Calculated properties

F-transfer step from adsorbed SiF2 to the Ru(0001) surface, SiF2* → SiF* + F* / RPBE//rev-vdW-DF2 (remark: not checked against measurements) / reaction energy with each species adsorbed separately: 0.71 eV
ALD surface step SiH4* + Br* → SiH3* + HBr* on Mo(110) with 6.2 nm⁻² of preadsorbed Br, A = 1.12 nm² / rev-vdW-DF2 (remark: not checked against measurements; an adsorbed state may be short-lived; it may split as it lands) / reaction energy with each species adsorbed separately: 1.43 eV